First-principles data

## Ti<sub>2</sub>Nb in P-3m1
WC results
calculated bandgap: 0.0 eV
experimental value: Ti2Nb (phase not stated): band gap 0 eV (a metal, no gap)

## B3 ZnO
vdW-DF-cx results
calculated bandgap: 0.8 eV
experimental value: band gap 3.27 eV (zinc blende)

## CsSnBrI<sub>2</sub> perovskite in P4/mmm, -0.75% isotropic strain within the (001) plane
PBE+D3 results
calculated bandgap: 0.3 eV
experimental value: unstrained CsSnBrI2 (phase not stated): optical gap 1.37 eV (Tauc plot)

## Pt<sub>2</sub>Si in P-62m, +2.4% isotropic strain within the (0001) plane
PBE results
calculated bandgap: 0.0 eV

## CsGeFI<sub>2</sub> in P4/mmm
revPBE results
calculated bandgap: 0.6 eV

## Rb<sub>2</sub>PbO<sub>3</sub> in Cmcm, constrained to the Cs<sub>2</sub>PbO<sub>3</sub> lattice
PBE results
calculated bandgap: 0.9 eV

## SrAl<sub>2</sub>Ag in P4/mmm
PBE+D3(BJ) results
calculated bandgap: 0.0 eV

## zinc-blende BP in F-43m
B3LYP results
calculated bandgap: 2.8 eV
experimental value: band gap 2.0 eV (298 K)

## ordered In<sub>0.5</sub>Al<sub>0.5</sub>Sb in P3m1
GW (G₀W₀@PBE) results
calculated bandgap: 0.9 eV

## InGa<sub>2</sub>As<sub>3</sub> in P6<sub>3</sub>mc
HSE06 results
calculated bandgap: 0.4 eV

## ordered Sn<sub>0.2</sub>Si<sub>0.8</sub>C in P3m1, -2.4% isotropic strain within the (0001) plane
HSE06 results
calculated bandgap: 1.2 eV

## RuCuAl<sub>4</sub> in P4/mmm, +2% isotropic strain within the (001) plane
r2SCAN results
calculated bandgap: 0.0 eV